Calculated properties

adsorbed CH₃CHCH₂ on the Al/Cu-terminated (001) facet of the η2 phase of CuAl (lattice parameters a > c > b) was studied in optB88-vdW//rev-vdW-DF2 (remark: the same calculation in rev-vdW-DF2 missed its lab check on binding energies), where its G_ads (harmonic), 10 Pa, 200 °C equals -0.08 eV, its G_ads (harmonic), 10 Pa, 300 °C equals 0.19 eV and its G_ads (harmonic), 10 Pa, 400 °C equals 0.46 eV.
Within r²SCAN+rVV10//rev-vdW-DF2, CpH adsorbed on Al-terminated D023-ZrAl3(110) (remark: the same calculation in rev-vdW-DF2 missed its lab check on binding energies) is found to have a G_ads (harmonic), 10 Pa, 200 °C of 0.10 eV, a G_ads (harmonic), 10 Pa, 300 °C of 0.37 eV and a G_ads (harmonic), 10 Pa, 400 °C of 0.63 eV.